TcF7 in Aea2 by r2SCAN+rVV10 with independent particles and HSE06's gap, at long wavelengths -> long-wave birefringence by independent particles 0.033, long-wave refractive index by independent particles 1.88
Nb2Sb3O8(BO3) in P-1 by r2SCAN with independent particles and HSE06's gap, at long wavelengths -> long-wave birefringence by independent particles 0.050, long-wave refractive index by independent particles 2.19
K2CuGaP2 in Ibam by r2SCAN+rVV10 with independent particles and HSE06's gap, at long wavelengths -> long-wave birefringence by independent particles 0.315, long-wave refractive index by independent particles 2.85
Mg3SnI6Cl2 in P-3m1 by r2SCAN+rVV10 with independent particles and G0W0's gap, at long wavelengths -> long-wave birefringence by independent particles 0.045, long-wave refractive index by independent particles 2.07
RbP4N7 in Pnma by r2SCAN with independent particles and HSE06's gap, at long wavelengths -> long-wave birefringence by independent particles 0.037, long-wave refractive index by independent particles 1.95
thoreaulite (SnTa2O6) by r2SCAN+rVV10 with independent particles and HSE06's gap, at long wavelengths -> long-wave birefringence by independent particles 0.151, long-wave refractive index by independent particles 2.32; vs measured: refractive index = 2.418 (at 589 nm, middle principal value)
BaCdTe2 in Cmc21 by r2SCAN with independent particles and vdW-DF-cx's gap, at long wavelengths -> long-wave birefringence by independent particles 0.091, long-wave refractive index by independent particles 2.92
tetragonal SrTiO3 by r2SCAN with independent particles and HSE06's gap, at long wavelengths -> long-wave birefringence by independent particles 0.001, long-wave refractive index by independent particles 2.23; vs measured: SrTiO3 (Pm-3m): refractive index = 2.49 (average index, visible); SrTiO3 (phase not stated): size of the birefringence = 0.001 (single crystal, 99% 18O-substituted, ferroelectric, approximate low-temperature maximum, zero field, rotating analyzer)
AlSb by r2SCAN+rVV10 with independent particles and HSE06's gap, at long wavelengths -> long-wave birefringence by independent particles 0.000, long-wave refractive index by independent particles 3.16; vs measured: refractive index = 3.2 (cubic, at 5000 nm)
chalcopyrite CdSnP2 by r2SCAN+rVV10 with independent particles and r2SCAN+rVV10's gap, at long wavelengths -> long-wave birefringence by independent particles 0.024, long-wave refractive index by independent particles 3.31; vs measured: refractive index = 3.1 (chalcopyrite, at 1600 nm)
Ba2TiGeO6 in Fm-3m by r2SCAN with independent particles and G0W0's gap, at long wavelengths -> long-wave birefringence by independent particles 0.000, long-wave refractive index by independent particles 2.15
ZnInSbTe in Pmn21 by r2SCAN+rVV10 with independent particles and HSE06's gap, at long wavelengths -> long-wave birefringence by independent particles 0.075, long-wave refractive index by independent particles 3.19